Simulation summary

* reaction TaH2Cp2* → TaH2(Cp)* + (Cp)* on Si-terminated TaSi2(10-12): harmonic transition-state theory on r²SCAN+rVV10//rev-vdW-DF2 (remark: the same calculation in rev-vdW-DF2 missed its lab check on barriers; the barrier may be far too high, as the path may not begin at the reactant's lowest pose) log10(k_1/s⁻¹), forward step, T = 200 °C -1.4, log10(k_1/s⁻¹), forward step, T = 300 °C 1.2, log10(k_1/s⁻¹), forward step, T = 400 °C 3.0
* B-O bond-breaking reaction of water with the borosilicate glass model B(OH)2-OSi(OH)3 in aqueous solution (aided by HF), 3 additional explicit H₂O, etchant at 1 mol L⁻¹, associative reaction path: PBE0-D3(BJ)/SMD//B3LYP-D4 (remark: this method missed its lab check) largest free energy barrier at 25 °C measured from the reactants or any preceding minimum 52.6 kJ mol⁻¹, log10 of the pseudo-first-order Eyring rate constant per bond in s⁻¹ at 25 °C and 1 mol/L etchant 3.6
* bare TiN (100) substrate, N atom (bonded to 2 N, and to Ti of the surface) of intact adsorbed benzotriazole, 0.86 nm⁻² coverage: r²SCAN ΔSCF on r²SCAN+rVV10 geometries (remark: its lab check passed, but had no case like this) Fermi-referenced N 1s XPS binding energy calibrated to a single measured peak 399.67 eV, N 1s binding energy shift relative to the substrate peak 2.45 eV, initial-state contribution to the N 1s core-level shift relative to the substrate peak 2.74 eV, screening component of the substrate-referenced nitrogen 1s binding-energy shift -0.29 eV
* interstitial O in amorphous InGaZnO4 (cooled at 3 K/ps), at a site where it rests at charge 0 as a peroxide ion, with O bonded to Ga at 1.98 Å, In at 2.13 Å, and O bonded to Zn at 2.01 Å, In at 2.23 Å: HSE06 (remark: a learned potential made the glass; not checked against measurements, and a related check on crystals missed; a single hole may be bound too weakly; one site in one model) U_eff -0.26 eV
* gas-phase dissociative ionization e⁻ + GaMe(tBu) → GaMe + tBu⁺ + 2 e⁻: PBE0-D3(BJ)//ωB97X-D3(BJ) (remark: not checked against measurements) thermochemical reaction threshold ΔE(0 K) 7.68 eV
* monoclinic (P21/c) HfO2 with La on 6.25% of the cation sites and compensating vacancies on 1.56% of the O sites, clamped to the polar phase's (111) plane at -3% biaxial strain, in its own lowest orientation, one quasi-random Hf30La2O63 cell: r²SCAN+rVV10 cell volume normalized per cation site 34.03 Å³, mean of the two in-plane normal stresses (positive in tension) -7.9 GPa
* amorphous In-Ga-O with In:Ga = 1:5, Ga atom (bonded to 4 O at 1.81 to 1.89 Å) (the lower in coupling of 2 such), pristine structure from quench run 2: HSE06 on r²SCAN geometries (remark: such values missed their lab check; a learned potential made the glass) ⁷¹Ga quadrupolar coupling constant C_Q -15.4 MHz
* CuBe2 in Fd-3m: TASK (remark: not checked against measurements) A_FS (sum of spin-up and spin-down) 23.2 Å⁻², average Fermi velocity 10.3 ×10⁵ m/s, density of states at the Fermi level 0.128 states/(eV atom)